Simulation summary

| crystal | system | theory | remark | result |
|---|---|---|---|---|
| amorphous SiO2 with 4.1 OH per 100 Å² of surface | reaction O-[C3H9Si]* + MoO2Cl2 → O-MoOCl2(O[C3H9Si])* at a full inhibitor layer of (dimethylamino)trimethylsilane (bound by SiMe3(NMe2) + H* → SiC3H9* + C2H7N; 2.8 per nm²), 1.45 nm² cell, gas at 10 Pa | transition-state theory on r2SCAN+rVV10 | not checked against measurements; an unconfirmed saddle; one patch of a glass that a learned potential made; the slab has a lower form; with estimated vibrations | log10 of the prefactor of the reaction from the adsorbed state in s⁻¹ at 400 °C 11.9; log10 of the first-order rate constant for reaction of the adsorbed species, in s⁻¹, at 400 °C 1.6 |
| bare amorphous InGaZnO4 | N atom (in C6H18N3Si; bonded to 2 C and Si, and to Zn of the surface) of reacted SiH(NMe2)3 (split into C6H18N3Si (on O and Zn) and H (on Ga)), coverage 0.86 per nm² | r2SCAN on r2SCAN+rVV10 geometries | one small patch, and a learned potential made the glass; other products may be lower | ground-state q_Bader(N) -1.42 e; final-state partial charge on N from Bader analysis, including the charge of the core hole -1.28 e; increase in the adsorbate's Bader electron population with the core hole (an overestimate of the charge transfer) 0.20 |
| bare Si(001)-2×1 surface | reaction SnH4(g) → SnH3* + H* (dissociative adsorption) at neighbouring atoms of two dimers in one row (bare Si and bare Si), 2.36 nm² cell | r2SCAN+rVV10 | this method missed its lab check on barriers; a barrierless path may exist; a state with two lone dangling bonds may have a lower, spin-polarized form | Ea from the adsorbed state 0.11 eV; apparent barrier referenced to separated reactants -0.59 eV; reverse barrier 1.88 eV |
| rearranged form of fluorinated β-Ga2O3(010), with terminal F and bridging F, after replacing 4.4 O per nm² by 2 F each | reaction O(surface) + F2(g) → 2 F(surface) + 1/2 O2(g), 1.37 nm² cell | HSE06//r2SCAN+rVV10 | not checked against measurements; a rebuilt layer, which a real surface needn't reach | average reaction energy from zero to this coverage -3.98 eV |
| O-precovered Ru(0001) (13.8 O per nm²) with adsorbed CCO | 1.02 nm² cell | rev-vdW-DF2 | this method missed its lab check on clean surfaces | formation energy relative to CH4(g), H2O(g) and H2(g) 4.17 eV; ΔΔE_ads vs. clean surface (positive = weaker binding) 1.71 eV |
| amorphous HfO2 with 6.7 OH per nm² | reaction O-H* + PCl3 → O-PCl2* + HCl, 1.19 nm² cell | r2SCAN+rVV10 | this method missed its lab check on barriers; one patch of a glass that a learned potential made; other bonds change too | activation barrier relative to the adsorbed state 0.49 eV; transition-state energy referenced to the reactants at infinite separation -0.30 eV |
| the reaction CH2C(O)CHC(CH2)O* → CH2C(O)CHC(CH)O* + H* on Pt(111) | - | RPBE//rev-vdW-DF2 | - | activation barrier relative to the adsorbed reactant 0.68 eV |